Calculated properties

Q: What does optB88-vdW on rev-vdW-DF2 geometries give for an ordered monolayer of the alcohol C10H5F17O (R-OH → RO* + ½ H2, R = 1H,1H,2H,2H-perfluorodecyl) on pristine Ir(111) (2.24 molecules per square nanometre, with 1 in the computational cell) (remark: this kind of calculation missed its lab check; such changes were mostly too negative; noisy by about 0.05 eV)?
A: The work function change upon coating is 0.14 eV.